Within HSE, Taᵢ in zinc-blende CdS (remark: a lower state may be missing; spin-orbit coupling matters here, and is left out; less sure for a partly filled d or f shell; an unsure finite-size correction; this method missed its lab check) is found to have an ε(5+/4+) − Ev of 0.45 eV and an Ec − ε(5+/4+) of 1.66 eV.
the O-site N dopant in amorphous InGaZnO (In/Ga/Zn = 1/1/2) (at an O site originally bonded to In at 2.04 Å, Zn at 2.07 Å, Zn at 2.10 Å, In at 2.17 Å, Fermi level at the conduction band minimum, against ½N2 and ½O2) was studied in r²SCAN (remark: a learned potential made the glass; not checked against measurements, and a related check on crystals missed; a single hole may be bound too weakly; one site in one model), where its formation energy of the defect in the 0 charge state equals 4.51 eV.
Ba-doped SrTiO₃ perovskite (1 Ba replacing Sr per 8 f.u.) (stress-free, space group R3, pseudocubic axes a ≤ b ≤ c) was studied in GGA-PBEsol (remark: not checked against measurements; functionals disagree on how polar it is; its symmetry isn't settled; omits the quantum motion that keeps real SrTiO3 non-polar; includes local shifts around the defects), where its site-averaged Ti polar displacement δa equals 0.057 Å, its mean Ti polar displacement along the b axis equals 0.057 Å and its mean polar off-centring of titanium along the c axis equals 0.057 Å.
A C atom (bonded to 2 H and 2 C) of intact adsorbed EtCOOH on adsorbate-free Si(100) with buckled Si-Si dimers in a p(2×2) arrangement (coverage 0.85 per nm²) was studied in r2SCAN ΔSCF on r2SCAN+rVV10 geometries, where its C 1s core-level binding energy (CLBE, from the surface's pre-adsorption vacuum level, aligned to one measured peak) equals 289.50 eV.
Within r2SCAN+rVV10, a T-phase (P42/nmc) HfO₂ (110) film with 4 layers of metal ions and vacuum on both sides (indexed on a 3.6 × 3.6 × 5.2 Å cell, with 2 H2O taken up on each face per 26 Å² cell) (remark: not checked against measurements) is found to have an average surface M–O_4c bond length of 2.22 Å, an average Bader charge on surface O atoms bonded to 4 cations of -1.33 e, an average metal–OH bond length of surface μ_2-OH of 2.21 Å and a mean Bader charge of surface μ_2-OH of -0.68 e.
The reaction Hf(NMe2)4 → Hf(NMe2)3* + NMe2* (opening one of the surface's Si-N bonds; Hf(NMe2)4 = tetrakis(dimethylamido)hafnium) on a-Si₃N₄ with 4.3 F/nm² and 4.3 NH/nm² (1.16 nm² cell, gas at 10 Pa) was studied in transition-state theory on rev-vdW-DF2//r2SCAN+rVV10 (remark: this method missed its lab check on sticking probabilities; crowded by its periodic images; its edge-sharing tetrahedra may be unusually reactive; one patch of a glass that a learned potential made; the saddle may be that of another motion; the slab has a lower form), where its common logarithm of the forward reaction rate coefficient (per second, from the adsorbed state) at 250 °C equals 9.0.
Within RPBE, the O-decorated interface (8.2 O/nm²) between two Si-terminated fluorite CoSi₂(111) crystals (listed from the bottom up, close-packed rows parallel, the two leads aligned) (remark: the same calculation in r2SCAN missed its lab check; an idealized interface; the parted faces rebuild; a lower structure may exist) is found to have a work of separation for the easiest cleavage plane of 0.99 J m⁻².
An O atom (bonded to 1 In, 1 Ga and 1 Zn; to 1 In, 2 Ga and 1 Zn without the defect; 1.58 Å from the defect) at an O vacancy holding two H (charge +2; as one H on metal and a hydroxyl; the missing O was bonded to 2 In, 1 Ga and 1 Zn; nearest metals Zn at 1.9 Å, In at 2.2 Å, Ga at 2.4 Å, In at 2.6 Å and Zn at 3.2 Å) in amorphous indium gallium zinc oxide with an atomic ratio of In:Ga:Zn = 2:1:2 was studied in r²SCAN (remark: such values missed their lab check; a learned potential made the glass), where its C_Q(¹⁷O) equals -3.48 MHz and its quadrupolar asymmetry parameter ηQ equals 0.53.
Within r2SCAN+rVV10, an unsupported w-GaN(0001) film (P6_3mc, 2 cation layers) (2×2 cell, with 1 × (N³⁻ added on the positive face and N³⁻ taken off on the negative face) per 35 Å² cell, faces named by its polarization as cut) (remark: not checked against measurements; the film left that phase as it relaxed, and what it became depends on the search; the phase may yet survive in DFT) is found to have a Δd_1,2/d_bulk (cation layers counted from the positive-polarization face) of 2.4 %.
a 5-layer stack of MoS2 in AbA BcB CaC BcB CaC stacking (sites lettered from the bottom, anions in capitals) was studied in optB86b-vdW (remark: not checked against measurements), where its vdW gap d_vdW between layers 1 and 2 from the bottom (atomic plane to atomic plane) equals 3.033 Å, its vdW gap d_vdW between layers 2 and 3 from the bottom (atomic plane to atomic plane) equals 3.032 Å, its vdW gap d_vdW between layers 3 and 4 from the bottom (atomic plane to atomic plane) equals 3.033 Å and its vdW gap d_vdW between layers 4 and 5 from the bottom (atomic plane to atomic plane) equals 3.035 Å.
Within r2SCAN+rVV10, the tetragonal (P42/nmc) phase of HfO₂ doped with Sc on 6.25% of cation sites, with 1.56% of the O sites vacant for charge compensation (clamped to the polar phase's (111) plane at -3% biaxial strain, in its own lowest orientation, one quasi-random Hf30Sc2O63 cell) (remark: the tetragonal cell is distorted, and is tetragonal only on average) is found to have a cell volume normalised by the number of cation sites of 33.78 Å3 and a mean biaxial stress (tension positive) of 1.9 GPa.
chlorine substituting for oxygen in amorphous indium gallium oxide with In:Ga = 3:1 (at an O site originally bonded to Ga at 1.81 Å, Ga at 1.99 Å, In at 2.10 Å) was studied in r²SCAN (remark: a learned potential made the glass; not checked against measurements; one site in one model; in a larger cell the conduction band may take its electrons; the ion has left its site, so it's more like an interstitial near a neutral vacancy), where its Ec − ε(+/-) equals -0.65 eV.
Within rev-vdW-DF2, the reaction Ru(PhEt)(chd)* → Ru(cyclo[C(CHCH3)CHCHCHCHCH])(chd)* + H* on Ru(0001) precovered with 0.6 PhEt per nm² (1.59 nm² cell, PhEt: ethylbenzene, chd: 1,3-cyclohexadiene) (remark: this method missed its lab check on clean surfaces' barriers; any barrier to entering the layer is left out) is found to have a transition-state energy referenced to the vapor-phase reactant of -1.35 eV.
CaMo₆S₈ (R-3, no. 148) (r2SCAN structure) was studied in GGA-PBEsol, where its specific Sharvin conductance, (0001) plane equals 0.241 ×10¹⁵ S/m², its specific Sharvin conductance, (10-10) plane equals 0.206 ×10¹⁵ S/m², its specific Sharvin conductance, (11-20) plane equals 0.203 ×10¹⁵ S/m² and its specific Sharvin conductance, (10-11) plane equals 0.219 ×10¹⁵ S/m².
The removal of one surface atom as Ni(g) on initially bare Ni(111), after adsorbing 19.2 H per nm² (0.62 nm² cell) was studied in r2SCAN+rVV10 (remark: not checked against measurements; an upper bound), where its minimum removal energy over the sites sampled, any ligands coming from the surface equals 6.28 eV.
Within B2GP-PLYP-D3(BJ)//ωB97X-D3(BJ), the gas-phase dissociative electron attachment e⁻ + Ru(EtCp)Me → Ru(EtCp) + CH3⁻ (remark: not checked against measurements) is found to have a reaction threshold energy from thermochemistry at 0 K of 3.07 eV.
W(CO)₆/(2×2)-O/Ir(111) with a quarter monolayer of fcc-site O (coverage 0.98 per nm², intact) was studied in r2SCAN+rVV10 (remark: at best metastable, as a reacted form is lower in r2SCAN+rVV10), where its shortest nonbonded O···Ir distance between adsorbate O and surface Ir equals 2.85 Å.
Within PBE0-D3(BJ)//ωB97X-D3(BJ), the protonolysis reaction WF₆ + CH₃CH(CH₃)OH → W(CH₃CH(CH₃)O)F₅ + HF in the gas phase (remark: the same calculation in ωB97M-V missed its lab check on activation energies) is found to have an enthalpy of the singlet transition state relative to the separated reactants at 298 K of 46.5 kJ mol⁻¹.
Within optB88-vdW//rev-vdW-DF2, the reaction BCl3* → BCl2* + Cl* on Rh(211) (remark: the same calculation in rev-vdW-DF2 missed its lab check) is found to have an Ea from the adsorbed reactant of 0.06 eV and a transition-state energy referenced to the vapor-phase reactant of -1.67 eV.
Within RPBE on r2SCAN+rVV10 geometries, one Mo atom on substrate-free monolayer 1H-WSe₂ with one vacant W site (remark: not checked against measurements; leaving the opening costs more) is found to have a penetration barrier through the sheet from the most stable site of 7.97 eV.
Within PBEsol at r2SCAN's lattice, Nᵢ in alpha-quartz SiO₂ (charge 0, C1 symmetry) is found to have a d(N–O) at the defect of 1.313 Å.
An O atom (bonded to 1 In and 3 Zn; 2.70 Å from the defect) at an O vacancy holding one H (charge +1; as H on metal; the missing O was bonded to 3 In and 1 Zn; nearest metals Zn at 2.0 Å, In at 2.1 Å, In at 2.2 Å, In at 2.7 Å and Zn at 2.8 Å) in amorphous In-Zn oxide (In:Zn = 1:3) was studied in HSE06 on r2SCAN geometries (remark: such values missed their lab check; a learned potential made the glass; the sign means little, as η is near 1), where its C_Q(¹⁷O) equals 2.69 MHz.
Within r2SCAN ΔSCF on r2SCAN+rVV10 geometries, a C atom (in C6H4N3; bonded to H and 2 C; one of 4 alike) of reacted benzotriazole (split into C6H4N3 (on Zr) and H (on O)) on OH-terminated m-ZrO₂(-111) (4.5 bridging OH nm⁻²) (coverage 0.75 per nm²) (remark: its lab check passed, but had no case like this; other products may be lower) is found to have a C 1s core-level binding energy (CLBE, from the surface's pre-adsorption vacuum level, aligned to one measured peak) of 289.63 eV.
Within ωB97M-V//ωB97X-D3(BJ), the gas-phase reaction Si(CH3)2(N(CH3)2)2 + Si(OH)(OSiH3)3 → Si(OH)(CH3)2(N(CH3)2) + Si(OSiH3)3(N(CH3)2) (second reactant: a molecular model of a lone silanol; surface modeled: silica) (remark: not checked against measurements) is found to have a heat of reaction ΔH at 298 K of -4.9 kJ mol⁻¹, a ΔG_rxn (100 °C, 1 bar) of -5.3 kJ mol⁻¹, a ΔG_rxn (200 °C, 1 bar) of -5.8 kJ mol⁻¹, a ΔG_rxn (300 °C, 1 bar) of -6.3 kJ mol⁻¹ and a ΔG_rxn (400 °C, 1 bar) of -7.0 kJ mol⁻¹.